{"formula": "Ta2TiVC4", "sg": "Pmmm", "xc": "PBEsol", "longest distance from C to its first shell of neighbours [Å]": 2.188}
{"formula": "normal spinel magnesium gallate", "case": "biaxially strained by -1% in the (001) plane", "xc": "PBE", "computed smallest direct gap [eV]": 2.919}
{"formula": "rhombohedral Bi2LiNaO6", "sg": "R3", "xc": "PBE", "mean electron effective mass [electron masses]": 0.40}
{"formula": "rhombohedral K2ClBr", "sg": "R-3m", "xc": "PET-OMat-S+D3(BJ) (machine-learned potential)", "formation energy [eV per atom]": -2.1}